First-principles data

[r2SCAN+rVV10] layered hexagonal (held flat) Zn0.67Mg0.33O with Ca on 8.33% of the cation sites, stress-free, one quasi-random Zn28Mg16Ca4O48 cell: effective coordination number of zinc = 4.6, mean Zn bond length = 2.045 angstrom, effective coordination number of magnesium = 4.7, mean Mg bond length = 2.038 angstrom, effective coordination number of calcium = 4.9, mean Ca bond length = 2.213 angstrom